Calculated properties

Q: What does HSE06 give for a Pd substitutional on Pt (site 1 of 3) in Ba2Pt4Ga3Sb (C222) (1 in every 12 substituted)?
A: The ΔE_sub is 0.06 eV.